DFT results

CoNiSe₄ in Pnma by r2SCAN (remark: the magnetic order is undecided) -> max. atomic moment 0.23 μB, magnetisation μ0M 0.00 T, absolute spin polarisation at the Fermi level 0.00 %, energy change from FM to the most stable non-FM ordering -2 meV per magnetic atom
Ti₂Si₅ in Cmcm by r2SCAN -> ΔHf -0.3 eV atom⁻¹
MoTaO in P6₃/mmc by r2SCAN -> mass density 10.20 g cm⁻³, energy relative to the most stable decomposition products 341 meV/atom, cohesive energy (E_coh) 6.68 eV atom⁻¹, DOS at the Fermi level 0.41 per eV per atom
Sc₂ZnO₄ in Fd3̄m by r2SCAN -> net spin moment 0.0 μB per atom
ScCrCAs in P63mc by r2SCAN -> net spin moment 0.0 μB per atom
SnPtLuLi in F4̄3m by r2SCAN+rVV10 -> bulk modulus B0 114 GPa
Ge₃N₄ in Cmmm by DD-r2SCANH with spin-orbit coupling -> theoretical band gap 1.6 eV
IrB in P-6m2, (10-10) surface by r2SCAN -> surface energy per unit area 2.0 J m⁻²
AgVF5 in C2/c by r2SCAN+U (remark: the magnetic order is undecided) -> net spin moment 0.0 μB per atom
WNbInN₄ in P4/nmm by r2SCAN -> ΔHf -0.3 eV atom⁻¹
Hf₂MnCaSe₆ in P3̄1m by r2SCAN -> net spin moment 0.0 μB per atom
Ga₂MnSrO₆ in C2/m by r2SCAN+U -> max. atomic moment 2.68 μB, magnetisation μ0M 0.00 T, energy change from FM to the most stable non-FM ordering -5.7 meV per magnetic atom
Ca3RuInP4 in P4/nmm by r2SCAN (remark: the magnetic order is undecided) -> net spin moment 0.0 μB per atom
BaAl₂O₆Te in P1̄ by r2SCAN -> ΔHf -2.6 eV atom⁻¹
Li2Cu3O4 in C2/m by r2SCAN+U -> average volume per atom 10 Å³ per atom
RuTiO₄ in I4₁/a by r2SCAN -> theoretical band gap 0.2 eV